{"formula": "orthorhombic ordered Cd0.375Zn0.625O", "sg": "Amm2", "xc": "MACE-MPA-0 (machine-learned potential)", "atomic volume [A^3/atom]": 14}
{"formula": "monoclinic AsNb3P2", "sg": "Cm", "case": "Cm ordering, 25% unlike pairs", "xc": "PBE", "cell parameter a [angstrom]": 12.01, "b-axis length [angstrom]": 3.383, "cell parameter along the c axis [angstrom]": 10.18, "D_calc [g/cm³]": 6.957, "⟨d_NN⟩ [angstrom]": 2.550, "cell angle beta (conventional cell) [deg]": 106.3}